DFT results

With r2SCAN+rVV10, we obtain for Mg substituting for Bi in CaBi2O4 (C2/m) (1 in 8) a cell spin magnetic moment of 1 μB and a max. atomic spin moment ms of 0.131 μB. Calculations on a neutral Si interstitial in Mg3Y3PtSi2 (P-62m) (27-atom cell) with OFR2 yield a near-Fermi-level density of states (DOS, window half-width ≈ 0.4 eV) of 0.377 states/eV per atom.